With r2SCAN meta-GGA, we obtain for monoclinic intermetallic RuNi₂Al₃ in P2/m a mean density of states in a window of roughly ±0.4 eV centred on E_F of 0.387 states/eV per atom.